{"compound": "wurtzite GaN", "space_group": "P63mc", "system": "B on Ga's site next to Mn on Ga's site, charge 0, spin 2, about C1 symmetry, nucleus: Ga with 4 N at 1.92 to 1.95 Å, 3.2 Å from the atom with the most spin", "method": "HSE06", "remark": "the isotropic part lacks core polarization", "Fermi contact term for ⁶⁹Ga [MHz]": 12.2, "Ga-69 dipolar hyperfine constant A_dip (A∥ = A_iso + 2A_dip) [MHz]": 0.90}